DFT results

AsGa4Sb3 (No. 156) was studied in PBE, where its lattice parameter along the a axis equals 4.303 Å and its lattice parameter c equals 14.18 Å. Within r2SCAN, the GaInS3 (1 0 0) surface (No. 12) (8.0 Å thick) is found to have a specific surface energy of 0.31 J m⁻².